DFT results

Formula & Space group & Method & Result & experiment \\
\hline
Sc2NS & P6_3/mmc & r2SCAN+rVV10 & total magnetic moment per atom 0.0 Bohr magnetons per atom & - \\
CuAgBaGeSe4 & I-4 & HSE & theoretical band gap 1.2 eV & - \\
Al2PdMg & Cmcm & r2SCAN, from the optical spectrum & ħω_p (Drude) 6.06 eV & - \\
Ta3Li4Na5S12 & Pmn2_1 & r²SCAN & E_f -1.3 eV per atom & - \\
Ir2Mg2SbAs & P-4m2 & r²SCAN & volume per atom 19 Å³ per atom & - \\
benitoite (TiBaSi3O9) & - & r²SCAN & total magnetic moment per atom 0.0 Bohr magnetons per atom & - \\
Ba2Mn2OSe2F2 & I4/mmm & r²SCAN & separation ΔE between the top valence band and the next lower band at the hole band edge 0.00 eV; closest approach in energy of the next band to the lowest conduction band in the vicinity of the CBM 0.00 eV; smallest energy separation to the next band among states near the valence band maximum 0.00 eV & - \\
LuSmO3 & P6_3cm & r²SCAN & incompressibility 148 GPa & - \\
IrRu2Li & P3m1 & phonons alone in r2SCAN, at 300 K & electronic mean free path ℓ at T = 300 K calculated with r²SCAN 8.6 nm & - \\
KCa4B3O9 & Amm2 & r²SCAN & total (electronic + ionic) dielectric constant 25 & - \\
KIO3 & Pna2_1 & r²SCAN & E_f -1.0 eV per atom & KIO3 (P1): formation enthalpy = -508 kJ/mol, or -1.05 eV/atom (298 K) \\
chlorargyrite (AgCl) & - & r2SCAN, of the electrons alone, at long wavelengths & refractive index n 2.127; linear birefringence 0.000 & refractive index = 1.98 (face centered cubic, at 10000 nm) \\